Simulation summary

According to B2GP-PLYP-D3(BJ)//ωB97X-D3(BJ), the gas-phase dissociative ionization e⁻ + CoCl2(PH3) → CoCl2 + PH3⁺ + 2 e⁻ (remark: not checked against measurements) has a thermochemical onset at 0 K of 10.38 eV. According to ωB97M-V//ωB97X-D3(BJ), the gas-phase ion-pair formation e⁻ + SiF3(OtBu) → SiF3⁻ + OtBu⁺ (rearranged) + e⁻ (remark: not checked against measurements) has a thermochemical onset at 0 K of 8.82 eV. At the PBE0-D3(BJ)//ωB97X-D3(BJ) level, the gas-phase dissociative ionization e⁻ + TiCl(NMe2) → Ti(NMe2)⁺ + Cl + 2 e⁻ (remark: not checked against measurements) shows a thermochemical onset at 0 K of 10.97 eV. At the ωB97M-V//ωB97X-D3(BJ) level, the Cl⁻ + RhClBr⁺ ion-pair channel of gas-phase RhCl2Br under electron impact (remark: not checked against measurements; a ground state's spin is unsure) shows a thermochemical onset at 0 K of 8.40 eV. At the ωB97M-V//ωB97X-D3(BJ) level, the gas-phase dissociative ionization e⁻ + InMe2(SH) → InMe2 + SH⁺ + 2 e⁻ (remark: not checked against measurements) shows a thermochemical onset at 0 K of 13.81 eV. According to B2GP-PLYP-D3(BJ)//ωB97X-D3(BJ), the gas-phase dissociative ionization e⁻ + BuPO3H2 → CH3CH2CH2CH2PO2OH + H⁺ + 2 e⁻ (parent molecule: butylphosphonic acid) (remark: not checked against measurements) has a thermochemical onset at 0 K of 18.36 eV. According to r2SCAN-D4//ωB97X-D3(BJ), NbCl3⁻ formation by electron attachment to gas-phase NbOCl3 with loss of a neutral oxygen atom (remark: not checked against measurements) has a thermochemical onset at 0 K of 5.65 eV. At the CCSD(T)//ωB97X-D3(BJ) level, the gas-phase dissociative ionization e⁻ + HfMe2 → HfMe⁺ + CH3 + 2 e⁻ (remark: not checked against measurements; the spin-orbit correction may lower a closed shell slightly too much) shows a thermochemical onset at 0 K of 9.51 eV. According to PBE0-D3(BJ)//ωB97X-D3(BJ), the gas-phase dissociative electron attachment e⁻ + AsH2(NHtBu) → AsH(NHtBu)⁻ + H (remark: not checked against measurements) has a thermochemical onset at 0 K of 1.93 eV. According to CCSD(T)//ωB97X-D3(BJ), the neutral H loss channel in DEA to gaseous BH3(NH3) leaving BH2(NH3)⁻ as a loosely bound complex (remark: not checked against measurements) has a thermochemical onset at 0 K of 2.78 eV. At the ωB97M-V//ωB97X-D3(BJ) level, the formation of NbCl5⁻ and neutral NbCl5 by DEA to gaseous [NbCl5]2 (remark: not checked against measurements) shows a thermochemical onset at 0 K of -2.81 eV. According to B2GP-PLYP-D3(BJ)//ωB97X-D3(BJ), the gas-phase electron–SnH3Br collision process yielding the SnH3⁺ fragment ion, a neutral Br atom and 2 free electrons (remark: not checked against measurements) has a thermochemical onset at 0 K of 10.97 eV.